Simulation summary

MoRuP (Pnma); r2SCAN; ε1 at 633 nm 13; absorptive part ε2 of the complex permittivity for 633 nm light 33
Rb4RhO4 (I4/m); r2SCAN shifted to the HSE06 gap; calculated onset–gap separation (E_onset − E_gap) 0.04 eV; optical absorption edge at 10 μm⁻¹ (direct transitions only) 3.15 eV; absorption coefficient at 589 nm from direct transitions 0.00 per μm; ideal solar cell efficiency for a 0.5 μm thick absorber with direct absorption only 4.0 %
Ba2NpO2(PO4)2 (C2/m); r2SCAN; site-resolved magnetic moment (Np) 0.80 Bohr magnetons
PbRhH2F8 (C2/m); r2SCAN+rVV10; E above hull 67 meV atom⁻¹; cohesive energy Ec 3.62 eV atom⁻¹; calculated density 5.09 g/cm³; ΔHf (incl. SOC) -1.864 eV atom⁻¹
C2H7N4SBr (P-1); r2SCAN+rVV10 shifted to the HSE06 gap; long-wavelength index of refraction 1.81; ion-clamped dielectric constant 3.29; refractive index at 589 nm 1.86; static electronic birefringence 0.330; optical birefringence at 589 nm 0.373; νd 24
MgIrSb (F-43m); r2SCAN; optical reflectivity R at 450 nm 50 %; optical reflectivity R at 550 nm 47 %; optical reflectivity R at 633 nm 45 %; optical reflectivity R at 650 nm 47 %
C24H34CoN2O10 (P-1); r2SCAN+rVV10; width of the fully spin-polarized energy window below the VBM 0.29 eV; conduction band edge splitting ΔEc between spin channels 0.74 eV
NiScTeO6 (P42nm); r2SCAN+U shifted to the HSE06 gap; long-wavelength index of refraction 2.34; ion-clamped dielectric constant 5.48; refractive index at 589 nm 2.90; static electronic birefringence 0.350; optical birefringence at 589 nm 0.613; optical absorption edge at 1 μm⁻¹ (direct transitions only) 1.94 eV